DFT results

When ZrHf$_{3}$CN$_{3}$ (P3m1, #156) is calculated with GGA-PBEsol, the second-order elastic constant C$_{33}$ is 568.6 GPa, the second-order elastic constant C$_{44}$ is 127.1 GPa, the Poisson's ratio from the Hill-averaged bulk and shear moduli is 0.242, the longitudinal wave velocity of the polycrystalline aggregate is 6.318 km/s, the isotropic aggregate V$_{S}$ is 3.684 km/s and the θ$_{D}$ from elastic constants is 535.3 K.